Calculated properties

Q: What does PET-OMAD-S (machine-learned potential) give for a rhombohedral ordered Sn0.2Ge0.8Se0.2Te0.8(11-20) slab (R3m) (4.2 Å thick film)?
A: The surface energy is 0.27 J/m2.

Q: What does PBE+D3(BJ) give for a 2D form of trigonal VAsBr (P3m1) (2L)?
A: The mean distance to the nearest neighbour is 2.514 Å, the height between the outermost atoms is 9.454 Å and the mean spacing of the layers is 6.152 Å.

Q: What does SCAN give for monoclinic Ge5Si4C3 (Cm)?
A: The density of states within about 0.4 eV of the Fermi level is 0.091 states/eV per atom.

Q: What does HSEsol give for cubic ordered YbSe0.25S0.75 (Pm-3m)?
A: The computed band gap is 0.65 eV.

Task: estimate the r2SCAN+rVV10 result for a trigonal MoSiC2(11-20) slab (P3m1) (4.6 Å thick film).
Answer: work function 4.66 eV

Task: estimate the PET-MAD-S 1.6+D3(BJ) (machine-learned potential) result for triclinic SbAs3P4 (P1) (remark: doubtful: it relaxed to a cell whose proportions differ from the given one's by over 8%).
Answer: formation energy 0.06 eV/atom

Q: What does optB88-vdW give for silicon-site indium in monoclinic ordered TiSi0.5Ge0.5 (C2/m) (25% In doping)?
A: The density of states within about 0.4 eV of the Fermi level is 0.654 states/eV per atom.

Task: estimate the PBEsol result for Al6AsP2Sb3 (P31m).
Answer: shear modulus (Hill average) 33.24 GPa, Young's modulus (Hill average) 84.99 GPa, highest zone-centre vibration of the computed cell 406.3 cm⁻¹ and energy of mixing from Al2AsSb and Al2PSb in the P3m1 structure -1.144 meV/atom

Task: estimate the EAM (force field) result for Co2Cu2Al (Imm2) (remark: doubtful: it relaxed to a cell whose proportions differ from the given one's by over 8%).
Answer: bulk modulus 93 GPa

Q: What does PBEsol give for Al2GaF9 (P-3m1)?
A: The bulk modulus is 127 GPa.

Q: What does WC give for nitrogen-site carbon (next to 3 La and 3 Y) in trigonal LaY2N3 (P-3m1) (site fraction 1/12) (remark: doubtful: it includes the strain energy of another functional's geometry)?
A: The substitution energy is 4.50 eV.

Task: estimate the PBE+D3(BJ) result for monoclinic HfTaSe4 (P2/m).
Answer: lattice constant a 6.079 Å, lattice constant b 3.562 Å, lattice constant c 6.193 Å, density 8.362 g/cm³, mean distance to the nearest neighbour 2.613 Å and β of the conventional cell 90.11 °

Task: estimate the LDA result for magnesium-site silver (next to 1 S and 3 Se) in trigonal Mg2Cd4S5Se (P3m1) (site fraction 1/6) (remark: doubtful: the moment doesn't fit the electron count, so bands are partly filled on this k-mesh).
Answer: computed widest gap near the Fermi level 0.966 eV and computed gap between filled and empty levels 0.000 eV

Q: What does PBEsol give for Co substituting for Fe in Sc2BiFeO6 (R3) (1 in 4)?
A: The net spin moment of the cell is 19 μB and the largest spin moment on one atom is 3.934 μB.

Q: What does rev-vdW-DF2 give for neutral antisite tellurium on the selenium sublattice (site 3 of 3) in trigonal TaMoSe3Te (P3m1) (24-atom simulation cell)?
A: The mean outward shift of the defect site's first shell of neighbours is 0.046 Å and the largest shift of a host atom is 0.090 Å.

Q: What does PBEsol give for a neutral nitrogen-site vacancy (site 3 of 4) in monoclinic YSc2N3 (P2/m) (24-atom simulation cell)?
A: The mean outward shift of the defect site's first shell of neighbours is 0.080 Å and the largest shift of a host atom is 0.111 Å.